N12 gives a (100)-oriented surface of Ag2CdGeS4 (space group No. 121) (13.9 Å thin film) an E_vac − E_CBM of 5.11 eV. HSE06 predicts that a (100)-oriented surface of CuIrS2 (space group No. 12) (11.7 Å thin film) has an E_vac − E_CBM of 2.91 eV. HISS+SOC gives a (11-20)-oriented surface of ordered Ga0.5Al0.5P0.75As0.25 (space group No. 156) (9.7 Å thin film) an E_vac − E_CBM of 3.67 eV. r2SCAN gives a (110)-oriented surface of Y2AuP2O (space group No. 12) (7.7 Å thin film) an E_vac − E_CBM of 3.18 eV. HSE06 gives a (100)-oriented surface of AlB2P2As (space group No. 119) (6.9 Å thin film) an E_vac − E_CBM of 4.85 eV. r2SCAN gives a (110)-oriented surface of ordered GaAs0.5Sb0.5 (space group No. 122) (4.2 Å thin film) an E_vac − E_CBM of 3.75 eV. HSE06 gives a (110)-oriented surface of SrWO4 (strontium tungsten oxide) (space group No. 36) (11.2 Å thin film) (remark: doubtful: the cells may differ in a second way, such as a distortion that only some of them made, so their differences needn't come from the stated change) an E_vac − E_CBM of 2.42 eV. r2SCAN predicts that the (110) surface of ScCuSnS3 (space group Cmc21) (7.2 Å film) has an E_vac − E_CBM of 3.75 eV. HISS+SOC gives a (010) film of MgHgS2 (about 9 Å thick (on the ordered crystal's own axes)) an E_vac − E_CBM of 3.89 eV. HSE06 gives a (11-20)-oriented surface of CuZnAs (space group No. 186) (8.2 Å thin film) an E_vac − E_CBM of 4.11 eV. r2SCAN predicts that a (0001)-oriented surface of MgNiO3 (space group No. 148) (13.5 Å thin film) has an E_vac − E_CBM of 6.47 eV. r2SCAN+rVV10 predicts that a (010)-oriented surface of CsAuSe3 (space group No. 15) (13.1 Å thin film) has an E_vac − E_CBM of 3.84 eV. BEEF-vdW gives a (111)-oriented surface of Fr2PdBr6 (space group No. 225) (12.4 Å thin film) an E_vac − E_CBM of 5.22 eV. r2SCAN+D4 predicts that the (100) surface of In5AsSb4 (space group I-4) (10.2 Å film) (remark: doubtful: the cells may differ in a second way, such as a distortion that only some of them made, so their differences needn't come from the stated change) has an E_vac − E_CBM of 3.90 eV. HSE06+D3 predicts that a two-dimensional structure of TeSe2 (space group No. 5) (2 layers thick) has an E_vac − E_CBM of 3.52 eV. WC predicts that a (10-10)-oriented surface of CdSn3Se4 (space group No. 166) (4.8 Å thin film) (remark: doubtful: the cells may differ in a second way, such as a distortion that only some of them made, so their differences needn't come from the stated change) has an E_vac − E_CBM of 4.07 eV.